At the full matrix elements in PBEsol, on HSE06's bands level, WMoSe4 (P-6m2) (carriers: holes) shows a hole mobility μ_h (full matrix elements) of 1000 cm² V⁻¹ s⁻¹.